r2SCAN with HSE06 band edges predicts that Pm_{Sr} in Mg1 N5 O2 P3 Sr1 in P2_1/c, monoclinic (remark: 4f levels left out) has a (0/+) CTL above the VBM of 4.35 eV, a (0/+) CTL below the CBM of 1.26 eV, a (3−/2−) CTL above the VBM of 5.48 eV and a (3−/2−) CTL below the CBM of 0.14 eV.
r2SCAN with HSE06 band edges predicts that C_{Sb} in half-Heusler NbRuSb in F-43m, cubic has a no-phonon line energy for electron trapping by the defect in charge state 0 of 0.55 eV, an E_rel (e⁻ capture at q = 0) of 0.27 eV, an avg. phonon energy (e⁻ capture at q = 0) of 24 meV, a lower bound on the HR factor for electron capture at charge 0 of 11.4 and a classical electron capture barrier ΔE_b (initial charge 0) of 0.07 eV.
r2SCAN with HSE06 band edges predicts that V_{O} in grossular garnet Ca3Al2Si3O12 has an E_ZPL (hole capture, initial charge 0) of 3.58 eV, a Franck–Condon shift for hole capture at charge 0 of 1.40 eV, a mean phonon energy E_ph for capture of a hole by the 0 charge state of 74 meV, a lower bound to the Huang-Rhys S factor for hole capture at a centre in charge state 0 of 18.9, a classical nonradiative hole-trapping barrier (defect charge 0 before capture) of 0.84 eV and a peak photon energy emitted if hole capture by the 0 charge state is radiative of 2.17 eV.
hybrid DFT (HSE06) gives the Hf_{Al}–S_{N} pair in Al1 N1 an E_b (positive = bound) for Hf_{Al}^• + S_{N}^• -> (Hf_{Al}–S_{N})^•• of -0.77 eV, an E_b (positive = bound) for Hf_{Al}^× + S_{N}^• -> (Hf_{Al}–S_{N})^• of 0.36 eV and an E_b (positive = bound) for Hf_{Al}^× + S_{N}^× -> (Hf_{Al}–S_{N})^× of 1.05 eV.
DFT (r2SCAN) predicts that aluminum dissolved at low concentration in Pt2 Si1 in I4/mmm, tetragonal (remark: it replaces Si; with a chemical potential of -1.88 eV for the replaced atom) has an enthalpy of dissolution of the solute from its elemental form of -2.43 eV.
r2SCAN+rVV10 with HSE06 band edges predicts that Se_{As} in As2 Ge1 K2 in Ibam, orthorhombic (in the growth that favours it most) has a defect formation energy at mid-gap of 1.15 eV.
DFT (r2SCAN) gives the Sr_{Hf}–H_{i} pair in ferroelectric orthorhombic HfO2 (remark: the host may rearrange around Sr_Hf–H_i(+1)) a (−/+) CTL above the VBM of 0.23 eV.
DFT (r2SCAN) predicts that neutral V_{Hf} in beta-Hf (Hf-rich) has a defect formation energy (no ionic relaxation) of 2.29 eV.
r2SCAN+U predicts that Co2 O8 P2 Sr1(010) in P-1, triclinic (outermost layer O, subsurface Co) has a calculated surface electronic gap of 3.20 eV.
r2SCAN on a learned potential's paths predicts that migration of the Ag vacancy in orthorhombic Ag3Sn (path: the easiest that leads in all three directions) has an E_m (3D) of 0.55 eV.
r2SCAN+U predicts that F6 Ge2 Mn1(10-1) in P2_1/c, monoclinic (outermost layer F, subsurface F and F) has a γ_surf of 0.35 J m-2.
hybrid DFT (HSE06) predicts that As1 B1 O3 Sr3(10-11) in P6_3/mmc, hexagonal (outermost layer a half-occupied layer of As, subsurface Sr, from the bulk band edges) has an ionization energy of 3.49 eV.
DFT (r2SCAN) gives the (11-20) surface of Zr6FeTe2 in P-62m (ending in 2 Zr over FeTe2 and, on the other side, ending in Zr over 2 Zr) an averaged surface energy E_surf of 1.30 J m-2 and a mean tensile surface stress averaged over in-plane directions of 0.6 N/m.
DFT (r2SCAN) gives the (111) surface of VCoNiRh in Pmmm (ending in VCoNiRh over VCoNiRh) a displacement of surface rhodium atoms away from the middle of the slab of -0.02 Å, a displacement of surface cobalt atoms away from the middle of the slab of -0.04 Å, a displacement of surface nickel atoms away from the middle of the slab of -0.04 Å and a displacement of surface vanadium atoms away from the middle of the slab of -0.06 Å.
r2SCAN with HSE06 band edges gives La_{Hg} in ordered Hg0.5Cd0.5O in C2/m, monoclinic (remark: The perfect crystal gains by a distortion that a defect or a carrier set off in the larger supercell, so it is probably unstable at 0 K, and these numbers are for the undistorted form) a (0/+) CTL above the VBM of 1.86 eV and a (0/+) CTL below the CBM of 0.07 eV.
DFT (r2SCAN) predicts that Ca10 F2 O24 P3 V3(10-11) in P-6, hexagonal (outermost layer O, subsurface a half-occupied layer of Ca, O, O and CaOP, from the bulk band edges) has an electron affinity χ of 2.37 eV.
r2SCAN with HSE06 band edges gives As_{Ge} in Ge1 I6 K2 O18 in R-3, rhombohedral an E_ZPL (hole capture, initial charge -1) of 2.61 eV, a Franck–Condon shift for hole capture at charge -1 of 1.04 eV, a mean phonon energy E_ph for capture of a hole by the -1 charge state of 65 meV, a lower bound to the Huang-Rhys S factor for hole capture at a centre in charge state -1 of 15.9, a classical nonradiative hole-trapping barrier (defect charge -1 before capture) of 0.59 eV and a peak photon energy emitted if hole capture by the -1 charge state is radiative of 1.57 eV.
DFT (r2SCAN) gives Ag1 Pd2(101) in I4/mmm, tetragonal (outermost layer a half-occupied layer of Ag, subsurface Pd) a work function φ of 4.70 eV.
r2SCAN with HSE06 band edges predicts that Cl_{O} in Hf3 O8 Sr2 in C2/m, monoclinic (site 4i at 0.4 0 0.54) (remark: further charges may be stable) has a (0/+) CTL above the VBM of 5.14 eV and a (0/+) CTL below the CBM of 0.81 eV.
hybrid DFT (HSE06) predicts that a disordered solid solution of B0.969Ga0.031N in F-43m, cubic has a calculated bandgap energy of 5.71 eV.
r2SCAN+U gives the (110) surface of SrAg2MnV2O8 in C2/c (ending in O (out of AgVO2) over O, AgO, V, AgVO (out of AgVO2) and O) a displacement of surface oxygen atoms away from the middle of the slab of -0.12 Å.
r2SCAN with HSE06 band edges predicts that V_{Be} in ordered BeGe0.5Si0.5P2 in I-4, tetragonal (site 2c at 0 0.5 0.25, in the growth that favours it most) (remark: further charges may be stable) has a defect formation energy of the +2 charge state for E_F at the valence band edge of 1.76 eV, a defect formation energy of the +1 charge state for E_F at the valence band edge of 2.35 eV and a defect formation energy of the -2 charge state for E_F at the valence band edge of 4.06 eV.
DFT (r2SCAN) gives Ag1 O3 Ta1 in R-3c, rhombohedral a ΔE_f of -2.23 eV/atom.
hybrid DFT (HSE06) gives KNiPO4·H2O(110) in Pmn2_1, orthorhombic (outermost layer H, subsurface O and O, from the bulk band edges) an ionization energy of 6.33 eV.